DFT results

| crystal | system | theory | remark | energy difference between substitutional N and the most stable state of N there [eV] | energy of interstitial N above the most favourable N configuration there [eV] |
|---|---|---|---|---|---|
| N grain-boundary diffusion in fcc Cu along the Σ5 (310)[001] symmetric tilt boundary | - | r2SCAN meta-GGA | this method missed its lab check | 0.91 | 0.00 |
| N GB diffusion in bcc Ta (along the Σ3(112)[1-10] STGB) | - | r2SCAN meta-GGA | this method missed its lab check | 2.91 | 0.00 |
| N diffusion along the Σ11 (113)[1-10] symmetric tilt grain boundary in fcc Ag | - | DFT (PBEsol) | the same calculation in r2SCAN missed its lab check | 0.80 | 0.00 |
| N diffusion along the coincidence interface of Rh(111) with Si-terminated 3C-SiC(111) | matched at 4:3 surface cells, rotated by 30°, SiC strained by 0.7% and 0.7% | r2SCAN meta-GGA | this method missed its lab check; an idealized interface | 1.15 | 0.00 |